Relaxed structures from a DFT study of a C vacancy near the interface of SiO2 on 4H-SiC(1-100)

They can include metastable forms and reference structures, such as a clean host or a free molecule. Learned potentials proposed many of the starting structures, and made any amorphous part.

A periodic cell (C79H4O69Si112, charge -1, net moment 1 μB), relaxed in r2SCAN:
264
Lattice="12.3112 0 0 0 10.0772 0 -0.1149 0.7693 25.09" pbc="T T T"
Si 7.619 5.122 0.189
Si 4.526 5.239 0.174
C 7.751 7.025 0.232
C 4.601 7.15 0.165
H 3.036 10.004 0.182
Si 1.473 5.263 0.321
C 1.478 7.153 0.252
Si 10.749 5.107 0.352
C 10.725 6.997 0.418
C 6.068 4.519 1.032
Si 6.099 2.634 1.14
Si 3.025 2.754 1.128
C 9.154 4.488 1.107
Si 3.051 7.733 1.142
Si 6.159 7.72 1.093
Si 9.176 2.641 1.231
Si 12.29 2.621 1.168
C 12.298 4.507 1.181
C 3.031 4.647 1.184
Si 12.268 7.731 1.209
C 3.04 9.602 1.204
C 6.163 9.599 1.184
C 9.191 9.594 1.209
C 12.23 9.61 1.208
Si 9.184 7.704 1.272
Si 4.591 0.17 2.037
C 1.526 2.064 2.035
C 4.547 2.069 2.005
Si 7.663 0.09 2.141
Si 1.497 0.171 2.051
Si 10.717 0.152 2.118
C 7.631 1.992 2.061
C 10.741 2.048 2.079
Si 3.043 5.234 2.949
Si 6.101 5.165 2.852
Si 9.176 5.163 2.903
C 3.042 7.122 2.926
C 6.125 7.053 2.869
Si 12.275 5.184 2.956
C 9.165 7.052 3.03
C 12.271 7.085 2.965
C 7.641 4.476 3.705
Si 7.65 2.643 3.802
Si 1.511 2.697 3.821
Si 4.57 2.694 3.799
Si 10.737 2.686 3.841
C 1.509 4.587 3.843
C 4.579 4.579 3.801
C 10.727 4.569 3.818
Si 1.505 7.738 3.833
Si 4.606 7.728 3.789
C 1.498 9.626 3.83
C 4.595 9.623 3.814
Si 10.716 7.71 3.866
C 7.664 9.532 3.92
C 10.731 9.602 3.872
Si 7.568 7.517 4.095
Si 3.05 0.179 4.702
Si 6.128 0.178 4.72
Si 12.276 0.178 4.73
C 3.042 2.075 4.702
C 6.109 2.069 4.683
C 9.197 2.063 4.716
C 12.281 2.076 4.716
Si 9.195 0.163 4.756
Si 7.663 5.266 5.404
Si 1.508 5.242 5.613
Si 10.727 5.249 5.593
Si 4.602 5.253 5.57
C 1.513 7.135 5.618
C 4.616 7.141 5.578
C 10.726 7.134 5.639
Si 6.137 2.738 6.437
C 6.145 4.634 6.42
C 9.19 4.634 6.448
Si 6.25 7.848 6.39
Si 3.047 2.728 6.466
Si 9.204 2.739 6.476
Si 12.28 2.73 6.483
C 3.059 4.616 6.484
C 12.271 4.619 6.492
Si 3.079 7.759 6.479
Si 9.145 7.825 6.532
Si 12.269 7.76 6.511
C -0.025 9.648 6.51
C 3.053 9.649 6.486
C 6.123 9.713 6.505
C 9.242 9.707 6.543
C 4.592 2.12 7.323
Si 7.679 0.236 7.374
Si 10.766 0.233 7.407
C 1.502 2.101 7.358
C 7.667 2.124 7.354
C 10.759 2.132 7.401
Si 1.514 10.282 7.373
Si 4.591 10.301 7.356
Si 6.151 5.263 8.186
Si 9.208 5.264 8.234
C 6.19 7.151 8.192
Si 3.068 5.248 8.267
Si 12.268 5.251 8.274
C -0.024 7.143 8.298
C 3.077 7.141 8.267
C 9.231 7.15 8.3
Si 1.497 2.724 9.123
Si 4.606 2.741 9.068
Si 7.672 2.745 9.114
C 1.501 4.614 9.145
C 4.631 4.629 9.146
C 7.665 4.629 9.086
Si 4.653 7.761 9.101
Si 7.691 7.778 9.144
C 4.607 9.646 9.121
C 7.69 9.666 9.148
Si 10.759 2.749 9.181
C 10.731 4.637 9.203
Si 1.529 7.768 9.15
Si 10.747 7.779 9.188
C 1.513 9.656 9.16
C 10.771 9.67 9.187
C 3.065 2.076 9.91
C 6.118 2.101 9.956
C 9.204 2.111 10.021
Si 3.074 10.253 10.005
Si 6.139 10.294 9.99
Si 9.226 10.305 10.046
C -0.005 2.127 10.111
Si -0.011 10.299 10.087
Si 7.658 5.267 10.83
Si 1.497 5.262 10.909
C 4.685 7.144 10.906
C 1.533 7.152 10.934
C 7.691 7.164 10.938
Si 4.665 5.25 10.957
Si 10.727 5.289 11.01
C 10.728 7.181 11.007
Si 3.049 2.726 11.604
Si 6.078 2.705 11.704
C 3.051 4.614 11.734
Si 9.219 2.716 11.79
C 6.218 4.578 11.849
C 9.13 4.592 11.77
Si 3.131 7.723 11.76
Si -0.015 7.79 11.815
Si 6.185 7.83 11.823
C 3.086 9.594 11.795
C 6.149 9.704 11.763
C 9.229 9.723 11.842
Si -0.005 2.781 11.922
C -0.034 4.677 11.924
Si 9.187 7.844 11.875
C -0.007 9.653 11.889
C 1.624 2.076 12.646
C 4.527 2.116 12.589
C 7.613 2.145 12.63
Si 4.603 10.303 12.65
C 10.744 2.115 12.717
Si 1.58 10.248 12.686
Si 7.657 10.357 12.674
Si 10.77 10.318 12.788
O 8.705 4.975 13.145
O 3.311 6.95 13.22
O -0.052 7.131 13.323
Si 3.01 5.36 13.438
Si 7.159 4.479 13.51
O 6.386 7.522 13.459
O 8.981 7.59 13.513
Si 0.098 5.53 13.608
H 10.675 2.507 13.742
O 7.315 2.868 13.884
O 2.133 2.547 13.951
Si 3.777 2.797 14.118
H 4.636 9.851 14.057
O 1.583 5.274 14.187
O 1.729 9.747 14.224
O 7.615 9.747 14.193
O 4.016 4.425 14.324
Si 7.659 8.116 14.332
O 10.823 9.846 14.364
O 11.403 5.104 14.802
O 6.649 5.149 14.858
O 4.207 2.093 15.486
O 2.799 7.758 15.734
Si 1.763 9.015 15.658
O 7.653 7.83 15.928
Si 11.191 9.421 15.886
O 0.24 8.529 15.957
Si 11.343 4.697 16.364
Si 6.112 5.177 16.376
O 11.024 3.111 16.46
O 5.078 6.426 16.465
O 9.96 8.688 16.608
O 11.528 0.627 16.792
Si 3.986 7.542 16.831
O 2.279 10.108 16.756
Si 4.201 2.852 16.914
O 5.489 3.8 16.958
O 2.957 3.872 17.088
O 0.455 4.945 17.139
O 10.13 5.467 17.086
O 4.625 9.04 17.101
Si 8.508 8.359 17.238
O 7.426 5.279 17.265
Si 11.701 2.042 17.471
O 0.938 2.437 17.721
Si 3.586 10.162 17.726
Si 1.538 3.94 17.837
O 4.173 1.586 17.934
Si 8.803 5.54 18.012
O 7.775 9.642 17.965
O 3.237 7.12 18.212
O 8.679 7.15 18.344
O 11.028 2.127 18.93
O 8.898 4.363 19.145
O 3.184 9.606 19.198
O 1.819 4.344 19.374
Si 8.008 10.2 19.507
Si 3.322 8.023 19.56
O 9.578 9.783 19.642
O 7.885 1.786 19.779
O 4.806 7.771 20.139
Si 8.558 3.249 20.314
O 11.679 8.153 20.359
Si 11.276 2.152 20.533
O 2.069 7.615 20.47
O 6.995 9.314 20.472
Si 10.658 9.366 20.77
Si 1.206 4.335 20.871
O 0.201 3.075 20.996
O 9.903 2.791 21.096
O 0.385 5.73 21.055
Si 0.599 7.339 21.081
Si 6.098 8.057 21.069
O 11.526 10.714 21.056
O 6.932 6.669 21.223
O 7.776 4.179 21.422
O 2.43 4.129 21.941
O 9.667 8.967 21.972
Si 7.793 5.643 22.16
O 9.232 6.423 22.35
O 5.473 8.308 22.529
O 0.6 7.881 22.588
Si 9.358 7.879 23.1
O 2.926 8.925 23.126
Si 2.732 4.485 23.496
Si 4.465 8.885 23.635
O 4.083 5.394 23.744
O 7.298 5.449 23.7
Si 1.396 8.764 23.668
O 0.763 10.28 23.697
O 4.961 10.447 23.756
O 7.642 0.838 23.878
O 10.487 0.825 23.909
O 1.446 5.399 23.904
O 7.975 8.205 23.926
H 10.72 5.491 24.023
O 10.62 8.113 24.091
Si 11.974 1.005 24.585
Si 6.171 1.058 24.583
Si 9.062 1.143 24.631
O 2.848 3.235 24.564
O 5.951 2.669 24.748
O -0.101 2.626 24.773
O 9.077 2.769 24.819

A periodic cell (C79H4O69Si112, charge -1, net moment 1 μB), relaxed in r2SCAN:
264
Lattice="12.3112 0 0 0 10.0772 0 -0.1149 0.7693 25.09" pbc="T T T"
C 4.568 7.21 0.13
Si 7.605 5.184 0.205
Si 4.509 5.296 0.174
C 7.729 7.089 0.216
C 1.451 7.196 0.241
H 3.01 10.046 0.172
Si 1.454 5.305 0.32
Si 10.722 5.168 0.386
C 10.698 7.055 0.441
Si 6.125 7.79 1.038
Si 6.077 2.712 1.135
Si 3.009 2.794 1.128
C 6.053 4.592 1.05
Si 3.025 7.776 1.126
Si 9.163 2.722 1.241
Si 12.273 2.664 1.171
C 12.28 4.55 1.186
C 9.13 4.568 1.156
C 3.014 4.69 1.181
Si 12.249 7.776 1.214
C 3.02 9.644 1.194
C 6.145 9.675 1.15
C 9.169 9.671 1.19
C 12.21 9.653 1.203
Si 9.148 7.777 1.279
Si 1.48 0.206 2.048
Si 4.573 0.216 2.02
C 1.51 2.099 2.035
C 4.533 2.114 1.999
Si 7.643 0.224 2.086
Si 10.699 0.199 2.112
C 7.61 2.118 2.064
C 10.723 2.095 2.083
C 6.079 7.129 2.792
Si 6.093 5.24 2.88
Si 3.029 5.263 2.95
C 3.012 7.15 2.906
Si 9.142 5.243 2.963
Si 12.261 5.213 2.967
C 12.242 7.113 2.967
C 9.097 7.138 3.068
Si 1.501 2.713 3.823
Si 4.558 2.725 3.796
Si 7.634 2.729 3.841
Si 10.724 2.715 3.848
C 1.498 4.602 3.844
C 4.57 4.608 3.799
C 7.622 4.614 3.823
C 10.71 4.602 3.832
Si 1.486 7.752 3.832
Si 4.573 7.753 3.767
C 1.486 9.642 3.823
C 4.583 9.649 3.795
C 7.649 9.696 3.824
Si 10.693 7.741 3.88
Si 7.443 7.818 3.921
C 10.719 9.63 3.866
Si 3.043 0.186 4.694
Si 6.116 0.22 4.7
Si 9.184 0.19 4.741
Si 12.268 0.187 4.729
C 3.035 2.083 4.697
C 6.092 2.104 4.686
C 9.188 2.09 4.726
C 12.271 2.087 4.716
C 4.617 7.112 5.54
Si 1.513 5.226 5.622
Si 4.603 5.231 5.579
Si 10.738 5.221 5.619
Si 7.682 5.25 5.649
C 1.518 7.119 5.611
C 10.735 7.109 5.639
Si 6.351 7.731 6.175
C 6.16 9.64 6.45
Si -0.029 2.703 6.493
Si 3.053 2.699 6.471
Si 6.129 2.699 6.459
Si 9.218 2.695 6.505
C -0.03 4.592 6.507
C 3.063 4.588 6.491
C 6.116 4.566 6.473
C 9.236 4.561 6.516
Si -0.029 7.736 6.513
Si 3.096 7.732 6.465
Si 9.165 7.705 6.547
C -0.019 9.623 6.501
C 3.062 9.622 6.469
C 9.226 9.634 6.511
C 4.595 2.059 7.324
Si 4.621 10.236 7.332
C 1.508 2.071 7.359
C 7.671 2.074 7.358
C 10.768 2.074 7.41
Si 1.525 10.252 7.368
Si 7.681 10.257 7.359
Si 10.762 10.254 7.398
C 6.228 7.112 8.13
Si 6.154 5.231 8.211
Si -0.028 5.218 8.289
Si 3.081 5.217 8.272
Si 9.239 5.215 8.282
C -0.007 7.111 8.3
C 3.096 7.109 8.254
C 9.265 7.101 8.326
Si 1.51 2.688 9.126
Si 4.616 2.696 9.069
Si 7.681 2.701 9.119
C 7.677 4.584 9.102
Si 1.552 7.734 9.145
Si 4.691 7.72 9.064
Si 7.701 7.733 9.127
C 4.627 9.602 9.104
C 7.703 9.623 9.139
Si 10.774 2.702 9.191
C 1.516 4.579 9.152
C 4.636 4.588 9.159
C 10.758 4.592 9.231
Si 10.769 7.739 9.204
C 1.527 9.62 9.152
C 10.781 9.627 9.184
C 3.078 2.036 9.912
C 6.128 2.06 9.959
C 9.215 2.07 10.026
Si 3.093 10.213 9.992
Si 6.154 10.252 9.981
Si 9.235 10.263 10.042
C 0.011 2.088 10.115
Si 0.002 10.262 10.081
Si 7.671 5.228 10.841
Si 1.513 5.226 10.915
C 1.552 7.117 10.93
C 4.707 7.105 10.886
C 7.705 7.126 10.933
Si 4.677 5.212 10.962
Si 10.747 5.25 11.031
C 10.748 7.142 11.02
Si 3.063 2.689 11.605
Si 6.09 2.667 11.706
C 3.065 4.578 11.741
Si 3.154 7.686 11.747
Si 9.231 2.679 11.794
C 9.145 4.556 11.782
Si 0.007 7.756 11.818
Si 6.201 7.791 11.815
C 3.104 9.557 11.784
C 6.162 9.666 11.756
C 9.243 9.684 11.839
Si 0.012 2.745 11.928
C 6.229 4.541 11.857
C -0.013 4.641 11.939
Si 9.2 7.806 11.874
C 0.008 9.618 11.884
C 1.639 2.039 12.648
C 4.541 2.078 12.591
C 7.625 2.109 12.633
Si 4.618 10.264 12.644
C 10.759 2.079 12.718
Si 1.597 10.212 12.677
Si 7.67 10.32 12.668
Si 10.784 10.283 12.785
O 8.716 4.933 13.157
O 3.337 6.915 13.209
O -0.017 7.104 13.327
Si 3.029 5.327 13.44
Si 7.169 4.439 13.517
O 6.397 7.487 13.455
O 8.991 7.554 13.513
Si 0.124 5.503 13.618
H 10.689 2.468 13.744
O 7.324 2.827 13.889
O 2.148 2.509 13.953
Si 3.792 2.763 14.12
H 4.647 9.81 14.051
O 1.607 5.246 14.2
O 1.742 9.709 14.215
O 7.625 9.714 14.188
O 4.035 4.39 14.326
Si 7.667 8.083 14.329
O 10.837 9.821 14.365
O 11.417 5.094 14.807
O 6.66 5.115 14.864
O 4.219 2.068 15.492
O 2.805 7.734 15.735
Si 1.772 8.993 15.655
O 7.659 7.811 15.929
Si 11.198 9.408 15.891
O 0.248 8.517 15.966
Si 11.35 4.686 16.368
Si 6.12 5.154 16.38
O 11.033 3.099 16.456
O 5.082 6.401 16.466
O 9.965 8.678 16.609
O 2.291 10.093 16.744
O 11.529 0.615 16.8
Si 3.99 7.518 16.832
Si 4.209 2.831 16.918
O 5.498 3.779 16.967
O 2.965 3.852 17.095
O 0.462 4.932 17.144
O 10.136 5.455 17.091
O 4.63 9.016 17.104
Si 8.51 8.354 17.237
O 7.43 5.268 17.272
Si 11.705 2.034 17.473
O 0.943 2.424 17.728
Si 3.592 10.144 17.721
Si 1.544 3.927 17.842
O 4.181 1.565 17.939
Si 8.809 5.537 18.016
O 7.78 9.641 17.961
O 3.237 7.1 18.214
O 8.682 7.146 18.345
O 11.028 2.142 18.929
O 8.902 4.37 19.159
O 3.179 9.59 19.191
O 1.821 4.342 19.377
Si 8.011 10.21 19.501
Si 3.324 8.009 19.557
O 9.582 9.796 19.635
O 7.885 1.796 19.784
O 4.814 7.765 20.127
Si 8.56 3.259 20.326
O 11.684 8.164 20.338
Si 11.279 2.163 20.532
O 2.077 7.608 20.479
O 6.999 9.322 20.466
Si 10.668 9.379 20.756
Si 1.203 4.349 20.872
O 11.54 0.645 21.043
O 0.199 3.088 21.003
O 9.905 2.791 21.104
O 0.377 5.742 21.052
Si 0.596 7.351 21.074
Si 6.093 8.073 21.066
O 6.925 6.687 21.248
O 7.789 4.198 21.441
O 2.425 4.158 21.946
O 9.685 8.989 21.968
Si 7.798 5.665 22.178
O 9.233 6.456 22.361
O 5.446 8.359 22.51
O 0.578 7.911 22.576
Si 9.355 7.917 23.102
O 2.892 8.988 23.103
Si 2.722 4.521 23.5
Si 4.433 8.947 23.605
O 7.307 5.482 23.722
Si 1.366 8.806 23.654
O 0.731 10.319 23.686
O 4.942 10.51 23.724
O 4.075 5.429 23.75
O 7.625 0.921 23.859
O 10.467 0.896 23.892
O 1.434 5.437 23.904
O 7.965 8.256 23.911
H 10.665 5.545 24.057
O 10.598 8.169 24.114
Si 6.144 1.135 24.553
Si 11.953 1.052 24.578
Si 9.046 1.223 24.615
O 2.833 3.271 24.566
O 5.934 2.746 24.739
O 12.195 2.671 24.776
O 9.061 2.847 24.827

A periodic cell (C79H4O69Si112, charge -1, net moment 1 μB), relaxed in r2SCAN:
264
Lattice="12.3112 0 0 0 10.0772 0 -0.1149 0.7693 25.09" pbc="T T T"
Si 7.621 5.122 0.193
Si 4.531 5.239 0.178
C 7.755 7.024 0.243
C 4.61 7.15 0.176
H 3.042 10.004 0.183
Si 1.476 5.263 0.321
C 1.484 7.153 0.252
Si 10.752 5.107 0.352
C 10.728 6.997 0.421
C 6.071 4.52 1.037
Si 6.103 2.633 1.143
Si 3.029 2.754 1.127
C 9.157 4.488 1.109
Si 3.055 7.733 1.144
Si 6.168 7.718 1.114
Si 9.179 2.64 1.232
Si 12.293 2.621 1.167
C 12.301 4.506 1.179
C 3.033 4.647 1.184
Si 12.274 7.731 1.207
C 3.044 9.602 1.205
C 6.167 9.597 1.19
C 9.194 9.592 1.212
C 12.234 9.61 1.207
Si 9.188 7.703 1.281
Si 4.595 0.169 2.039
C 1.529 2.064 2.034
C 4.549 2.069 2.006
Si 7.666 0.087 2.147
Si 1.501 0.171 2.05
Si 10.721 0.151 2.117
C 7.635 1.99 2.061
C 10.745 2.048 2.078
Si 3.046 5.234 2.949
Si 6.106 5.168 2.859
Si 9.179 5.164 2.905
C 3.046 7.122 2.927
C 6.142 7.054 2.9
Si 12.279 5.184 2.954
C 9.175 7.05 3.038
C 12.279 7.084 2.961
C 7.643 4.47 3.703
Si 7.652 2.64 3.8
Si 1.514 2.697 3.819
Si 4.571 2.694 3.799
Si 10.741 2.687 3.838
C 1.511 4.588 3.842
C 4.58 4.578 3.802
C 10.731 4.569 3.816
Si 1.51 7.738 3.831
Si 4.61 7.728 3.791
C 1.5 9.626 3.829
C 4.597 9.623 3.816
Si 10.727 7.709 3.86
C 7.668 9.537 3.926
C 10.735 9.602 3.871
Si 7.605 7.512 4.167
Si 3.051 0.179 4.702
Si 6.13 0.18 4.719
Si 12.279 0.179 4.728
C 3.043 2.075 4.702
C 6.11 2.069 4.683
C 9.201 2.066 4.714
C 12.284 2.077 4.715
Si 9.198 0.168 4.752
Si 7.656 5.254 5.4
Si 1.508 5.242 5.612
Si 10.73 5.248 5.589
Si 4.598 5.25 5.57
C 1.514 7.135 5.616
C 4.598 7.139 5.578
C 10.748 7.133 5.632
Si 6.134 2.736 6.436
C 6.139 4.629 6.42
C 9.189 4.636 6.442
Si 6.203 7.85 6.389
Si 3.045 2.728 6.465
Si 9.203 2.74 6.472
Si 12.28 2.731 6.48
C 3.055 4.616 6.485
C 12.271 4.618 6.49
Si 3.07 7.76 6.48
Si 9.175 7.837 6.49
Si 12.277 7.761 6.508
C -0.025 9.65 6.509
C 3.05 9.649 6.487
C 6.116 9.715 6.506
C 9.244 9.713 6.539
C 4.588 2.121 7.323
Si 4.586 0.227 7.357
Si 7.677 0.236 7.37
Si 10.766 0.237 7.405
C 1.5 2.102 7.358
C 7.666 2.124 7.35
C 10.758 2.134 7.398
Si 1.512 10.284 7.373
Si 6.146 5.262 8.182
Si 9.204 5.266 8.224
C 6.184 7.152 8.185
Si 3.063 5.248 8.267
Si 12.266 5.252 8.271
C -0.027 7.144 8.294
C 3.071 7.142 8.267
C 9.219 7.154 8.267
Si 1.494 2.725 9.121
Si 4.602 2.743 9.067
Si 7.669 2.746 9.11
C 1.497 4.615 9.144
C 4.627 4.63 9.145
C 7.662 4.63 9.081
Si 4.647 7.763 9.099
Si 7.687 7.78 9.131
C 4.603 9.647 9.121
C 7.687 9.668 9.144
Si 10.756 2.752 9.177
C 10.726 4.641 9.197
Si 1.525 7.77 9.15
Si 10.739 7.781 9.173
C 1.51 9.657 9.16
C 10.767 9.671 9.183
C 3.062 2.077 9.909
C 6.116 2.103 9.953
C 9.201 2.113 10.017
Si 3.07 10.255 10.004
Si 6.136 10.296 9.987
Si 9.223 10.306 10.042
C -0.009 2.128 10.108
Si -0.016 10.3 10.084
Si 7.655 5.268 10.825
Si 1.492 5.263 10.907
C 4.681 7.145 10.903
C 1.528 7.153 10.934
C 7.688 7.166 10.927
Si 4.661 5.252 10.955
Si 10.722 5.291 11.004
C 10.721 7.182 10.993
Si 3.045 2.728 11.603
Si 6.075 2.706 11.702
C 3.047 4.616 11.733
Si 9.215 2.717 11.786
C 6.215 4.58 11.845
C 9.126 4.593 11.766
Si 3.127 7.725 11.759
Si -0.022 7.791 11.809
Si 6.183 7.831 11.817
C 3.083 9.596 11.794
C 6.146 9.706 11.76
C 9.226 9.724 11.837
Si -0.009 2.782 11.92
C -0.04 4.678 11.92
Si 9.182 7.846 11.866
C -0.011 9.654 11.887
C 1.619 2.078 12.644
C 4.524 2.118 12.587
C 7.609 2.147 12.627
Si 4.601 10.304 12.648
C 10.74 2.116 12.714
Si 1.576 10.249 12.684
Si 7.654 10.358 12.67
Si 10.766 10.319 12.786
O 8.702 4.976 13.141
O 3.309 6.952 13.218
O 12.243 7.131 13.316
Si 3.005 5.362 13.436
Si 7.157 4.481 13.507
O 6.387 7.522 13.452
O 8.979 7.591 13.505
Si 0.091 5.531 13.605
H 10.67 2.509 13.739
O 2.128 2.55 13.948
O 7.312 2.869 13.881
Si 3.772 2.799 14.117
H 4.634 9.851 14.055
O 1.577 5.28 14.182
O 1.727 9.747 14.222
O 7.613 9.747 14.189
O 4.01 4.427 14.323
Si 7.658 8.116 14.327
O 10.821 9.849 14.363
O 11.399 5.102 14.8
O 6.646 5.151 14.855
O 4.2 2.095 15.484
O 2.797 7.759 15.733
Si 1.761 9.016 15.657
O 7.652 7.83 15.924
Si 11.188 9.422 15.884
O 0.238 8.53 15.954
Si 11.341 4.695 16.363
Si 6.11 5.177 16.373
O 11.023 3.108 16.459
O 5.076 6.426 16.464
O 9.958 8.686 16.603
O 11.524 0.625 16.796
Si 3.984 7.542 16.83
O 2.278 10.109 16.755
Si 4.198 2.853 16.913
O 5.488 3.799 16.953
O 2.957 3.875 17.091
O 0.453 4.944 17.138
O 10.128 5.465 17.085
O 4.623 9.041 17.099
Si 8.506 8.359 17.236
O 7.423 5.279 17.263
Si 11.701 2.041 17.471
O 0.939 2.435 17.714
Si 3.585 10.163 17.725
Si 1.536 3.94 17.837
O 4.171 1.587 17.933
Si 8.801 5.539 18.012
O 7.776 9.642 17.965
O 3.237 7.121 18.212
O 8.677 7.15 18.341
O 11.034 2.131 18.932
O 8.895 4.363 19.145
O 3.182 9.607 19.197
O 1.813 4.34 19.374
Si 8.008 10.2 19.508
Si 3.321 8.024 19.561
O 9.578 9.783 19.644
O 7.883 1.786 19.779
O 4.805 7.773 20.141
Si 8.556 3.249 20.315
O 11.677 8.153 20.364
Si 11.277 2.153 20.536
O 2.067 7.617 20.469
O 6.995 9.313 20.472
Si 10.656 9.367 20.774
Si 1.206 4.335 20.874
O 0.2 3.076 21.005
O 9.902 2.791 21.096
O 0.386 5.731 21.057
Si 0.599 7.34 21.084
Si 6.097 8.057 21.071
O 11.526 10.714 21.058
O 6.93 6.667 21.223
O 7.776 4.179 21.425
O 2.434 4.131 21.94
O 9.664 8.97 21.976
Si 7.793 5.644 22.163
O 9.23 6.427 22.353
O 5.476 8.306 22.533
O 0.605 7.883 22.59
Si 9.355 7.882 23.105
O 2.934 8.921 23.133
Si 2.737 4.487 23.496
Si 4.473 8.883 23.643
O 4.086 5.397 23.746
O 7.299 5.451 23.704
Si 1.402 8.764 23.67
O 0.769 10.28 23.697
O 4.967 10.445 23.761
O 7.646 0.837 23.881
O 10.491 0.824 23.91
O 1.449 5.4 23.903
O 7.974 8.207 23.935
H 10.722 5.492 24.023
O 10.618 8.115 24.094
Si 11.979 1.005 24.584
Si 6.176 1.056 24.588
Si 9.066 1.142 24.634
O 2.852 3.236 24.564
O -0.097 2.626 24.772
O 5.954 2.667 24.751
O 9.081 2.768 24.82
